{"formula": "Rb2TiF4Cl2", "sg": "C2/m", "xc": "r2SCAN+D3(BJ)", "remark": "doubtful", "hole effective mass (harmonic mean over directions) [m_e]": 4.893}
{"formula": "BrH2La", "sg": "R-3m, #166", "xc": "SCAN+rVV10", "hole effective mass (harmonic mean over directions) [m_e]": 0.558}
{"formula": "HISTi", "sg": "R3m, #160", "xc": "r2SCAN+D3(BJ)", "hole effective mass (harmonic mean over directions) [m_e]": 1.443}
{"formula": "O4SbSc", "sg": "Cmmm, #65", "xc": "AK13", "hole effective mass (harmonic mean over directions) [m_e]": 2.115}
{"formula": "Cd2PbTe3", "sg": "Imm2, #44", "xc": "N12", "remark": "doubtful", "hole effective mass (harmonic mean over directions) [m_e]": 0.502}
{"formula": "YScNb2O8", "sg": "P2", "xc": "TASK", "hole effective mass (harmonic mean over directions) [m_e]": 1.937}
{"formula": "BaS4Sr3", "sg": "Pm-3m, #221", "xc": "r2SCAN", "hole effective mass (harmonic mean over directions) [m_e]": 0.594}
{"formula": "PbBe4SSe4", "sg": "I-4m2", "xc": "EV93", "remark": "doubtful", "hole effective mass (harmonic mean over directions) [m_e]": 0.497}